Simulation summary

C4H20B4Cl2N2O6 (P-1), at 1 GPa by r2SCAN+D3(BJ) -> average volume per atom 9 Å3/atom
GaSe2Y3 (Immm, #71) by optB86b-vdW -> density of states within about 0.2 eV of the Fermi energy 0.239 states/eV per atom
HfZrSn2S8 (P2/m), +6.75% shear strain between [100] and [010] by HSE06+D3 -> calculated Eg^dir 1.646 eV, energy difference ΔE with respect to the unstrained lattice 13.47 meV atom⁻¹, τ 2.732 GPa
Al3Ni3Si (R-3m, #166) by r2SCAN -> density of states within about 0.2 eV of the Fermi energy 0.319 states/eV per atom, Voigt–Reuss–Hill shear modulus 88.76 GPa, E_Hill 225.3 GPa, elastic constant C11 305.2 GPa, elastic constant C12 113.3 GPa, elastic constant C13 78.21 GPa